Computed values

Q: What does PBEsol on r2SCAN+rVV10 geometries give for a slab model of the orthorhombic Pca21 HfO2 (100) surface (free-standing, 6 cation layers) (polar along c, each face carrying 2 H2O per 25 Å² surface cell) (remark: not checked against measurements)?
A: The E_rel w.r.t. monoclinic P21/c bulk and H2O(g) at 0 K is 14.0 meV per cation and the E_rel of the parent crystal (reference: bulk monoclinic P21/c) is 60.0 meV per cation.

Task: estimate the PBEsol on r2SCAN+rVV10 geometries result for a slab model of the monoclinic Hf0.5Zr0.5O2 (001) surface (P21/c, free-standing, 2 cation layers) (Hf planes alternating with Zr planes, H2O coverage: 2 per 27 Å² cell on each face) (remark: not checked against measurements).
Answer: E_rel w.r.t. monoclinic P21/c bulk and H2O(g) at 0 K -102.3 meV per cation and E_rel of the parent crystal (reference: bulk monoclinic P21/c) 0.1 meV per cation